1. La-Pt-Ga compound La2Pt3Ga2 (Cmcm, no. 63): DFT-r2SCAN bulk modulus 105 GPa
2. Bi3SBr7 (P3m1, no. 156): r2SCAN+rVV10 number of electrons in occupied 6s states per Bi atom 2.0, barycentre of the filled part of the Bi 6s band referenced to the valence band edge Ev -9.37 eV, number of electrons in occupied 6p states per Bi atom 2.1, number of electrons in occupied 3p states per S atom 4.6, barycentre of the filled part of the S 3p band referenced to the valence band edge Ev -1.61 eV, number of electrons in occupied 4p states per Br atom 5.3
3. barium magnesium chromium oxide (BaMgCr2O8) (P-3m1, no. 164): DFT-r2SCAN Cr–O nearest-neighbor distance 1.63 Å, Mg–O nearest-neighbor distance 2.05 Å, Ba–O nearest-neighbor distance 2.80 Å
4. Na3Fe(NH3)(CN)5·7H2O (P-1): r2SCAN + SOC spin splitting of the valence band 0.00 meV, valence-band linear Rashba/Dresselhaus spin-splitting coefficient 0.00 eV Å, spin splitting of the conduction band 0.00 meV, spin-splitting coefficient αCB 0.00 eV Å
5. C22H26F6N6O8PtS2 (P-1): r2SCAN+rVV10 mean F Bader volume 15.3 Å3
6. NaUI4Cl2 (C2, no. 5): r2SCAN+U calculated band gap 1.2 eV
7. sodium strontium iodide (NaSrI3) (P-6, no. 174): r2SCAN shifted to the HSE06 gap + SOC threshold energy for direct absorption of 1 per micrometer 4.55 eV, calculated absorption onset relative to the band gap 0.37 eV, threshold energy for direct absorption of 10 per micrometer 4.69 eV, direct optical absorption coefficient α at λ = 589 nm 0.00 per μm, ideal PCE at 0.5 μm absorber thickness (direct transitions only) 0.0 %
8. TaMo3B2C2 (Amm2, no. 38): DFT-r2SCAN (remark: metallic, and in good metals electrons carry most of the heat) B/G ratio 1.55, compressional wave velocity 7.79 km s⁻¹, transverse speed of sound 4.59 km s⁻¹, mean sound speed 5.09 km s⁻¹, θ_Debye 691 K, lower limit of lattice thermal conductivity 2.0 W/m-K